| Formula | Symmetry | System | Functional | Lattice constant a [Å] | Lattice constant b [Å] | Lattice constant c [Å] | Density [g/cm³] | Mean distance to the nearest neighbour [Å] | Shortest distance from Te to its first shell of neighbours [Å] |
|---|---|---|---|---|---|---|---|---|---|
| Zn2Be2STe3 | Pmm2 | at 2 GPa | HSE | 3.971 | 4.000 | 11.33 | 5.200 | 2.404 | 2.417 |